PBEsol+DMFT predicts that Ta5VAg2 (P-4m2) has a maximum long-time d-shell magnetic moment in the paramagnetic phase of 1.187 Bohr magnetons, a max. d-shell μ$_{inst}$ of 2.168 Bohr magnetons and a quasiparticle mass enhancement 1/Z of 1.503.